Within HSE06, the Sc$_{\mathrm{Hf}}$ defect in 1T-HfS$_{2}$ [P$\bar{3}$m1] is found to have a distance from the Sc atom to its nearest neighbour, S (charge -1) of 2.56 Å and a displacement of the Sc atom from the lattice site (charge -1) of 0.00 Å.